Simulation summary

formula & symmetry & case & functional & γ$_{surf}$ [J/m²] \\
\hline
alpha-GeS(001) & - & - & r2SCAN+D4 & 0.26 \\
AgZn3 & R-3m & (10-14) surface & r2SCAN & 0.64 \\